Simulation summary

- (1 0 0) Tl5Br4I surface [C2/m, no. 12], 6.8 Å slab: r2SCAN meta-GGA valence band maximum below the vacuum level 5.7 eV
- CaPtP [Pmc21], (110) surface, 11.5 Å film: DFT-LDA valence band maximum below the vacuum level 3.8 eV
- (1 1 0) chalcopyrite copper gallium diselenide surface, 5.9 Å slab: DFT (PBEsol) valence band maximum below the vacuum level 5.3 eV
- (1 1 0) BeSiSb2 surface [I-42d, no. 122], 10.2 Å slab: LAK valence band maximum below the vacuum level 4.9 eV
- CdSbP [C2], (100) surface, 6.6 Å film: MS0 valence band maximum below the vacuum level 4.5 eV
- Al2Se3 (aluminum selenide) [P3m1, no. 156], two-dimensional structure, 1L nanosheet: HSE06+D3(BJ) (remark: doubtful) valence band maximum below the vacuum level 7.1 eV
- BaZnOS (barium zinc oxysulfide) [P3m1, no. 156], (11-20) slab, 6.0 Å slab: r2SCAN meta-GGA valence band maximum below the vacuum level 4.6 eV
- Zr3S2Se4 [C2/m], sheet, 2 layers: r²SCAN+D3(BJ) valence band maximum below the vacuum level 6.1 eV